Calculated properties

WC predicts that rhombohedral Sn3TiS7Se in R3m (+2% strain along the [0001] axis, no transverse cell relaxation) has an electron effective mass of 0.66 m0.
In experiments on unstrained WO3 (P21/c), the electron mass is 0.9 m_e (298 K, approximate value). PBEsol predicts that hexagonal tungstic oxide in P6/mmm (applied [1-100]–[0001] shear of +1.12%) has an electron effective mass of 0.24 m0.
HSE06 gives tetragonal TiSr3GeO7 in I4mm an electron effective mass of 0.61 m0.
PBEsol gives Sr4Ti3O10 in I4/mmm an electron effective mass of 0.59 m0.
r2SCAN gives BSb in P42/mnm an electron effective mass of 0.36 m0.
TPSS predicts that ZrS3 in Cmcm (at 4.5 GPa) has an electron effective mass of 0.74 m0.
vdW-DF-cx gives orthorhombic GaAlS2Se in Cmc21 ((010) biaxial strain, ε = -0.8%) (remark: doubtful) an electron effective mass of 0.51 m0.
TASK gives BaLuO6I in P312 an electron effective mass of 0.88 m0.
r²SCAN+rVV10 gives orthorhombic NiBeMg5S8 in Immm (remark: doubtful) an electron effective mass of 0.50 m0.
MS0 gives monoclinic Ca4H6BrCl in C2/m (uniaxial strain ε = -1.5% along [010]) an electron effective mass of 0.68 m0.
LDA gives cubic CO2 (carbon dioxide) in Pa-3 an electron effective mass of 1.61 m0.
LDA predicts that tetragonal NaZnAsO4 (sodium zinc arsenate) in I-4 has an electron effective mass of 0.42 m0.
PBEsol predicts that orthorhombic Bi2PbCa4O2 in Pmm2 has an electron effective mass of 0.23 m0.
LDA predicts that monoclinic C7H3F2N in P21/m (at 4 GPa) has an electron effective mass of 3.83 m0.
SCAN gives monoclinic C6H14N8NiO2 in P21/c (at 2 GPa) an electron effective mass of 1.58 m0.
mBJ predicts that triclinic C2H8Cl2N4Se2Zn in P-1 (remark: doubtful) has an electron effective mass of 7.78 m0.
HISS gives C4H6N4O3Se2 in P-1 (-2.4% biaxial strain in the (100) plane, other dimensions held) an electron effective mass of 2.49 m0.
rVV10 predicts that Ca6SO2Cl6 in P-31m has an electron effective mass of 0.83 m0.
LDA gives C18H10Cl2O2S2 in P-1 (at 2 GPa) (remark: doubtful) an electron effective mass of 4.96 m0.
PBEsol predicts that monoclinic BaTeCl6 in C2 has an electron effective mass of 0.56 m0.
rev-vdW-DF2 predicts that monoclinic SnGeSTe in Pm (uniaxial strain ε = -1.5% along [010]) (remark: doubtful: the gap is so narrow that the bands may be inverted) has an electron effective mass of 0.27 m0.
GLLB-SC gives monoclinic PtSn2S6 in C2/m (remark: doubtful) an electron effective mass of 0.50 m0.
r2SCAN gives tetragonal Zn3MgTe4 in P-4m2 an electron effective mass of 0.13 m0.
LDA predicts that monoclinic ZrTeSe4 in C2/m has an electron effective mass of 0.12 m0.